Computed values

[r2SCAN meta-GGA] MgGeZnSe3 (No. 156): E_form = -0.69 eV per atom
[HSE06 hybrid DFT] Sn4MnNi3La2 (No. 115) (remark: not the ground state): electronic density of states near the Fermi level (within about 0.2 eV) = 0.402 states/eV per atom, spin polarisation near the Fermi level = -7.14 %, max. atomic spin moment m_s = 4.384 μB
[r2SCAN meta-GGA] Co2PtNi3 (R-3m): E_form = -0.06 eV per atom
[SOGGA11-X] CrTlF6 (No. 148): max. atomic spin moment m_s = 2.862 μB
[DFT (PBEsol)] W3Ti5CN3 (No. 44), at 8 GPa: volume = 11.8 A^3/atom
[HSE06 hybrid DFT] Fe2CdO4 (No. 74): density = 5.870 g/cm³, average distance from each atom to its closest neighbor = 1.963 angstrom, a-axis length = 6.064 angstrom, lattice parameter b = 6.156 angstrom, cell length c = 8.733 angstrom, average distance from the Cd site to its 6 nearest neighbors = 2.248 angstrom [observed: Fe2CdO4 (cubic spinel, Fd-3m): density 5.898 g/cm³ (ceramic, 298 K, X-ray density)]
[evGW0@r²SCAN] Ne (No. 229): computed energy gap = 20.55 eV [observed: Ne (fcc, Fm-3m): band gap 21.69 eV]
[HSE06 hybrid DFT] Sc2BaTe4O12 (No. 2), -2.4% uniaxial strain along [100]: computed E_g (direct) = 4.902 eV, median optical transition energy = 8.848 eV
[HSE12] Zn2TlRbSb2 (No. 164): computed energy gap = 0.85 eV
[rev-vdW-DF2] SiGe8C7 (No. 156): E_form = 0.56 eV per atom
[PBEsol+DMFT] NiCo3Zr4Si4 (No. 121), +1.5% biaxial strain in the (001) plane: largest screened d-shell local moment in the paramagnetic phase = 0.383 μB, maximum short-time (τ = 0) d-shell moment = 1.424 μB, m*/m_band = 1.261
[DFT (PBEsol)] MgLi3 (Pm-3m): electronic density of states near the Fermi level (within about 0.2 eV) = 0.471 states/eV per atom